{"compound": "Mn2Ti4Sr3O15", "space_group": "C2/m", "method": "PBE+U", "formation energy [eV/atom]": -3.1}
{"compound": "ZnEuSi", "space_group": "Immm", "method": "MACE-MPA-0 (machine-learned potential)", "formation energy [eV/atom]": -0.5}
{"compound": "AlIn2P2Sb", "space_group": "P3m1", "method": "revPBE+D3(BJ)", "formation energy [eV/atom]": -0.1}
{"compound": "Ga4TeSeS2", "space_group": "P3m1", "method": "SevenNet-0+D3(BJ) (machine-learned potential)", "formation energy [eV/atom]": -0.5}
{"compound": "Ni4CoY", "space_group": "Cmmm", "method": "DFT (PBEsol)", "formation energy [eV/atom]": -0.3}
{"compound": "Hf4C3N", "space_group": "Pm-3m", "method": "r2SCAN meta-GGA", "formation energy [eV/atom]": -1.4}
{"compound": "GaInNAs", "space_group": "R3m", "method": "PBE+D3(BJ)", "formation energy [eV/atom]": -0.1}
{"compound": "HfSSe", "space_group": "P3m1", "method": "SevenNet-l3i5 (machine-learned potential)", "remark": "doubtful: it includes the strain energy of another functional's geometry", "formation energy [eV/atom]": -1.4}
{"compound": "PbMgLi4O4", "space_group": "C2/m", "method": "r2SCAN meta-GGA", "remark": "doubtful: it includes the strain energy of another functional's geometry", "formation energy [eV/atom]": -1.9}
{"compound": "ZrHfSi2O8", "space_group": "C222", "method": "SevenNet-0 (machine-learned potential)", "formation energy [eV/atom]": -2.8}
{"compound": "Rh2O3(III)-type In2O3", "method": "SevenNet-0 (machine-learned potential)", "formation energy [eV/atom]": -1.6, "experimental value": "In2O3 (cubic, Ia-3): formation enthalpy -925.79 kJ/mol, or -1.919 eV/atom (298.15 K)"}
{"compound": "SnTiTe4", "space_group": "P2/m", "method": "vdW-DF-cx", "remark": "doubtful: it includes the strain energy of another functional's geometry", "formation energy [eV/atom]": -0.4}